DFT results

[RPBE//rev-vdW-DF2] CH3CH2OH* decomposition to CH3CHOH* and H* on the (0001) face of ruthenium carrying 2.5 acetylacetonate groups per square nanometer, 1.59 nm² cell, acac: acetylacetonate: reverse activation barrier from the separately adsorbed products = 0.79 eV